Simulation summary

Formula  Case  Functional  Energy difference ΔE with respect to the P3m1 phase [meV atom⁻¹]
wurtzite silicon carbide  wurtzite starting geometry  PET-OMAD-S+D3(BJ) (machine-learned potential)  3.84